{"compound": "L10 FeAu", "method": "r²SCAN+rVV10", "net magnetic moment μ [μ_B/atom]": 1.54}